Calculated properties

| compound | theory | remark | result |
|---|---|---|---|
| crystalline Ti3Al electrode on a-HfO2, interfacial oxygen 2 nm⁻² | r²SCAN | a learned potential made the glass; this method failed its lab check | WF_eff 3.738 eV |
| SrTi electrode on a-Al2O3 | r²SCAN | a learned potential made the glass; this method failed a lab check: effective work function on HfO₂ | WF_eff 3.197 eV |
| Co3Ca on amorphous HfO2 | r²SCAN | a learned potential made the glass; this method failed a lab check: effective work function on HfO₂ | WF_eff 3.387 eV |
| Hf3Al electrode on a-ZrO2 | r²SCAN | a learned potential made the glass; this method failed a lab check: effective work function on HfO₂ | WF_eff 3.707 eV |
| crystalline W3Cr on amorphous HfO2 with 7 O/nm² between them | r²SCAN | a learned potential made the glass; this method failed its lab check | WF_eff 4.504 eV |
| crystalline Y electrode on a-HfO2, interfacial oxygen 7 nm⁻² | r²SCAN | a learned potential made the glass; this method failed its lab check | WF_eff 3.232 eV |
| crystalline ReTa electrode on a-Al2O3, interfacial oxygen 4.5 nm⁻² | r²SCAN | a learned potential made the glass; this method failed its lab check | WF_eff 4.483 eV |
| In3Al electrode on a-Al2O3 | r²SCAN | a learned potential made the glass; this method failed a lab check: effective work function on HfO₂ | WF_eff 3.773 eV |
| La3Pt electrode on a-SiO2 | r²SCAN | a learned potential made the glass | WF_eff 3.026 eV; workfunction of the detached gate metal 2.595 eV |
| crystalline MoTiN2 on amorphous HfO2 | r²SCAN | a learned potential made the glass; this method failed its lab check | WF_eff 3.911 eV |
| Ti3Ga electrode on a-Al2O3 | r²SCAN | a learned potential made the glass; this method failed a lab check: effective work function on HfO₂ | WF_eff 3.740 eV |
| crystalline TiZrN2 electrode on a-HfSiO4, interfacial oxygen 2 nm⁻² | r²SCAN | a learned potential made the glass; this method failed its lab check | WF_eff 4.403 eV |
| crystalline Nb3Cd on amorphous HfO2 with 2 O/nm² between them | r²SCAN | a learned potential made the glass; this method failed its lab check | WF_eff 3.682 eV |
| crystalline HfTi on amorphous ZrO2 with 7 O/nm² between them | r²SCAN | a learned potential made the glass; this method failed its lab check | WF_eff 3.766 eV |
| Pd3Mn electrode on a-Al2O3 | r²SCAN | a learned potential made the glass; this method failed a lab check: effective work function on HfO₂ | WF_eff 4.862 eV |
| crystalline Os electrode on a-ZrO2, interfacial oxygen 2 nm⁻² | r²SCAN | a learned potential made the glass; this method failed its lab check | WF_eff 4.821 eV |